Calculated properties

Crystal; System; Functional; Remark; ΔI_IR gained per cell (equal-height single line) [km/mol]
(2×1) reconstruction of clean Si(001); gain peak (mostly the symmetric Si-H stretch of SiH2 bonded to Cl and Ge) in the infrared difference spectrum (after less before, reacting groups only, field normal to the surface, 20 cm-1 line width) of the step SiH3Cl(g) → SiH2Cl* + H* (at neighbouring atoms of two dimers in one row (bare Si and bare Ge)), lateral cell size 2.4 nm²; r2SCAN+rVV10; "not checked against measurements; the product may have lower forms"; 15
amorphous SiO2 with a surface OH density of 4.1 nm⁻²; "gain peak (mostly the O-H stretch of hydrogen-bonded OH bonded to Si; the lower in wavenumber of 2 such) in the infrared difference spectrum (after less before, reacting groups only, field normal to the surface, 20 cm-1 line width) of the step O-H* + SiMe3(OMe) → O-SiMe2(OMe)* + CH4, lateral cell size 1.5 nm²"; r2SCAN+rVV10; "not checked against measurements; one small patch, and a learned potential made the glass; the product may have lower forms"; 77
bare InAs(110) surface with no adsorbates; "gain peak (mostly the C-H stretch of CH3 bonded to N; the lower in wavenumber of 2 such) in the infrared difference spectrum (after less before, reacting groups only, field normal to the surface, 20 cm-1 line width) of the step SiMe3(NMe2) → SiMe3* + NMe2*, lateral cell size 1.6 nm²"; r2SCAN+rVV10; "not checked against measurements; the product may have lower forms"; 13
clean Ir(111); gain peak (mostly the C-H stretch of CH bonded to two C and Ru) in the infrared difference spectrum (after less before, reacting groups only, field normal to the surface, 20 cm-1 line width) of the step RuCp2 → Ru(C5H5)* + C5H5*, lateral cell size 1.0 nm²; r2SCAN+rVV10; "not checked against measurements; the product may have lower forms"; 1.9
adsorbate-free monoclinic HfO2(-111); gain peak (mostly the umbrella of CH3 bonded to Si) in the infrared difference spectrum (after less before, reacting groups only, field normal to the surface, 20 cm-1 line width) of the step SiMe3Cl → SiMe3* + Cl*, lateral cell size 1.3 nm²; r2SCAN+rVV10; "not checked against measurements; the product may have lower forms"; 18
(0001)-oriented β-Si3N4 with 6.0 OH and 6.0 NH surface species per nm²; gain peak (mostly the N-H stretch of weakly hydrogen-bonded NH bonded to two Si) in the infrared difference spectrum (after less before, reacting groups only, field normal to the surface, 20 cm-1 line width) of the step O-H* + SiMe3(NMe2) → O-SiMe3* + HNMe2, lateral cell size 1.5 nm²; r2SCAN+rVV10; "not checked against measurements; the product may have lower forms"; 28
amorphous InGaZnO4 with a surface OH density of 6.9 nm⁻²; "gain peak (mostly the bend of OH bonded to Ga and In; the lower in wavenumber of 2 such) in the infrared difference spectrum (after less before, reacting groups only, field normal to the surface, 20 cm-1 line width) of the step O-H* + O-WF5* → (O)2WF4* + HF (earlier: WF6 binds at O-H and loses F as HF), lateral cell size 1.2 nm²"; r2SCAN+rVV10; "not checked against measurements; one small patch, and a learned potential made the glass; the product may have lower forms"; 2.5
Si0.5Ge0.5(001)-2×1 (clean); gain peak (mostly the Si-H stretch of SiH bonded to two Ge and Si) in the infrared difference spectrum (after less before, reacting groups only, field normal to the surface, 20 cm-1 line width) of the step BH3(g) → BH2* + H* (at the two atoms of one dimer (bare Si and bare Si)), lateral cell size 2.5 nm²; r2SCAN+rVV10; "not checked against measurements; the product may have lower forms"; 7.7
H/4H-SiC(0001) (1 ML, Si on-top sites); gain peak (mostly the symmetric C-H stretch of CH3 bonded to N) in the infrared difference spectrum (after less before, reacting groups only, field normal to the surface, 20 cm-1 line width) of the step Si-H* + Hf(NMe2)4 → Si-Hf(NMe2)3* + HNMe2, lateral cell size 1.0 nm²; r2SCAN+rVV10; "not checked against measurements; the product may have lower forms"; 42
H/Ge(110) (H-capped everywhere but the reacting site); gain peak (mostly the umbrella of CH3 bonded to Si) in the infrared difference spectrum (after less before, reacting groups only, field normal to the surface, 20 cm-1 line width) of the step SiH3CH3(g) → SiH2CH3* + H* (at two bonded surface atoms (bare Ge and bare Ge)), lateral cell size 1.4 nm²; r2SCAN+rVV10; "not checked against measurements; the product may have lower forms"; 3.5
(1-102)-oriented α-Al2O3 with a hydroxylated surface (4.1 terminal and 4.1 bridging OH sites/nm²); "gain peak (mostly the O-H stretch of hydrogen-bonded OH bonded to three Al; the lower in wavenumber of 2 such) in the infrared difference spectrum (after less before, reacting groups only, field normal to the surface, 20 cm-1 line width) of the step O-H* + HfCl4 → O-HfCl3* + HCl, lateral cell size 1.2 nm²"; r2SCAN+rVV10; "not checked against measurements; the product may have lower forms"; 120
Ru(0001), with a quarter layer of O in hcp hollows (2×2); "gain peak (mostly the antisymmetric C-H stretch of CH3 bonded to Pt; the higher in wavenumber of 2 such) in the infrared difference spectrum (after less before, reacting groups only, field normal to the surface, 20 cm-1 line width) of the step Pt(MeCp)Me3 → C9H15Pt* + H* (Pt(MeCp)Me3 dissociates at a C-H bond of the ring's methyl), lateral cell size 1.0 nm²"; r2SCAN+rVV10; "not checked against measurements; the product may have lower forms"; 19